Simulation summary

compound & symmetry & case & functional & remark & result \\
\hline
(110) InIr$_{2}$Mg surface & Fm$\bar{3}$m & d$_{slab}$ = 11.1 Å & DFT (PBEsol) & - & work function 4.66 eV \\
Ge3Si & Pmm2 & (010) surface, 6.5 Å film, hydrogen-capped & DFT (r2SCAN) & - & computed band gap 1.12 eV \\
HgPb3Te4 & Pm-3m & - & MS2 & - & formation energy -0.26 eV per atom \\
AlKSeS & C2 & - & SCAN & - & hole mass (harmonic mean over directions) 1.938 m_e; median energy of the optical transitions 7.262 eV \\
GaIn$_{2}$Zr & P4/mmm & Ta replacing Zr, substituted fraction x = 1/8 & DFT (r2SCAN) & - & density of states within about 0.4 eV of the Fermi level 0.406 states/eV per atom \\
Co$_{8}$V & I4/mmm & - & PBEsol+DMFT & - & largest lasting moment of a d shell in the paramagnet 0.594 μB; largest instantaneous moment of a d shell 1.888 μB \\
IrIn2 & I4/mcm & (101) surface, 10.7 Å film & HSE03+SOC & - & computed band gap 0.00 eV \\
NbMoC2 & P-62m & - & r2SCAN+rVV10 & - & density of states within about 0.4 eV of the Fermi level 0.550 states/eV per atom; energy of mixing from MoC and NbC in the P-6m2 structure 13.25 meV/atom \\
ZrRb$_{2}$Br$_{6}$ & - & thin (111)-oriented layer, around 12 Å in thickness, indices relative to the ordered structure's axes, outermost Rb exchanged for Cs & DFT (PBEsol) & - & electron affinity 3.41 eV \\
Cu$_{2}$Au & P6$_{3}$/mmc & - & PBEsol+D3(BJ)+SOC & - & density of states within about 0.4 eV of the Fermi level 0.329 states/eV per atom \\
(110) AlCuCoIr surface & F$\bar{4}$3m & d$_{slab}$ = 4.1 Å & hybrid DFT (HSE06) & - & density of states within about 0.2 eV of the Fermi level 0.337 states/eV per atom; spin polarisation near the Fermi level -5.15 %; largest spin moment on one atom 2.000 μB \\
Pt$_{7}$Sc & Fm$\bar{3}$m & neutral vacancy on the Pt sublattice (next to 10 Pt and 2 Sc), 32 atoms/cell & TM & - & density of states within about 0.4 eV of the Fermi level 0.938 states/eV per atom \\
GaRh$_{2}$CaSi & P4/nmm & Zn replacing Ga, substituted fraction x = 1/6 & r2SCAN+SOC & - & density of states within about 0.4 eV of the Fermi level 0.344 states/eV per atom \\
rhombohedral BiBaO$_{3}$ & - & - & DFT (PBEsol) & - & computed widest gap near the Fermi level 0.269 eV; computed gap between filled and empty levels 0.269 eV \\
NiNbAs & Pnma & - & TM & - & density of states within about 0.4 eV of the Fermi level 0.408 states/eV per atom \\
(11$\bar{2}$0) Ga$_{2}$NiBa surface & R$\bar{3}$m & d$_{slab}$ = 4.1 Å & DFT (r2SCAN) & - & computed band gap 0.00 eV \\
Al$_{4}$PdPt$_{3}$Sr$_{2}$ & P$\bar{4}$m2 & neutral vacancy on the Pt sublattice (4-fold site), 30 atoms/cell & DFT (r2SCAN) & - & mean outward shift of the defect site's first shell of neighbours -0.094 Å; largest shift of a host atom 0.124 Å \\
CuBC$_{4}$N$_{4}$ & P$\bar{4}$3m & Br replacing N, substituted fraction x = 1/16 & PET-OMat-S (machine-learned potential) & - & substitution energy 3.34 eV \\
(001) Sn$_{4}$Au$_{2}$Ni surface & C2/m & d$_{slab}$ = 11.5 Å & DFT (r2SCAN) & - & surface energy 0.89 J/m² \\
InVTiC & P$\bar{3}$m1 & neutral vacancy on the Ti sublattice, 32 atoms/cell & r2SCAN+D3(BJ) & - & density of states within about 0.4 eV of the Fermi level 0.602 states/eV per atom \\
SnMg$_{3}$Se$_{4}$ & I$\bar{4}$2m & - & hybrid DFT (HSE06) & - & formation energy -1.06 eV per atom \\
Na3Sr2CaSb2Bi & Amm2 & - & DFT (PBEsol) & without LO-TO splitting & highest zone-center phonon frequency 206 cm⁻¹ \\
TiZn3 & P63/mmc & (0001) surface, 6.4 Å film & vdW-DF-C09 & - & density of states within about 0.2 eV of the Fermi level 0.937 states/eV per atom \\
ZrNb2N & P4/nmm & (100) surface, 6.6 Å film & r2SCAN+SOC & - & work function 3.46 eV \\